Calculated properties

At the DFT (r2SCAN) level, CsYSc4Zr2N8 (space group P63/mmc) shows a formation energy of -1.84 eV/atom.
According to DFT (r2SCAN), Ag23RhSnSb7O32 (space group C2) has a formation energy of -0.77 eV/atom.